Simulation summary

According to r2SCAN, the (110) surface of tetragonal Ag5Cu (space group P4/mmm, tetragonal) (d_slab = 6.0 Å) has a surface energy of 1.09 J/m2.

According to HSE06, a neutral interstitial H atom in rhombohedral La2Rh3Al (space group R-3m, rhombohedral) (24-atom host supercell) has a density of states within about 0.4 eV of the Fermi level of 0.321 states/eV per atom.

At the r2SCAN-L level, orthorhombic ScZr2In3 (space group Cmmm, orthorhombic) shows a calculated band gap of 0.00 eV.

At the PBEsol level, a La dopant on a Nb site in monoclinic indium niobate (1 out of 4) shows a substitution energy of 4.14 eV.

According to PET-OMAD-S (machine-learned potential), LaZrNbN3 (space group P21/m) (remark: without LO-TO splitting) has a highest zone-center phonon of 585 cm-1.

At the mBEEF level, a neutral Ti vacancy in tetragonal TiRu4Al3 (space group I4/mmm, tetragonal) (32-atom host supercell) shows a density of states within about 0.4 eV of the Fermi level of 0.822 states/eV per atom.

According to rVV10, a neutral I vacancy (1-fold site) in triclinic MnI4 (space group P-1, triclinic) (30-atom host supercell) has a mean outward shift of the defect site's first shell of neighbours of 0.314 Å and a largest shift of a host atom of 0.319 Å.

According to PBEsol, tetragonal TaVP2O10 (space group P4mm, tetragonal) has a mean electronic relative permittivity of 4.581 and a long-wavelength refractive index (mean over directions) of 2.140.

At the r2SCAN level, neutral antisite Zr on the Cr sublattice in alpha-ZrCr2 (chromium-rich, 24 atoms/cell) (remark: doubtful) shows a formation energy of 0.57 eV.

At the PBEsol level, a neutral Ta vacancy (site 2 of 4) in triclinic ordered Ta1.6Nb0.4C (space group P-1, triclinic) (30-atom host supercell) shows a density of states within about 0.4 eV of the Fermi level of 0.455 states/eV per atom.

According to PBEsol, monoclinic Sc5ZrSb6 (space group C2/m, monoclinic) (remark: without LO-TO splitting) has a highest zone-center phonon of 232 cm-1.

At the r2SCAN level, a neutral C vacancy in a sheet of tantalum carbosulfide (Ta2CS2) (35-atom host supercell) shows a height between the outermost atoms of 5.570 Å, a mean outward shift of the defect site's first shell of neighbours of 0.038 Å and a largest shift of a host atom of 0.043 Å.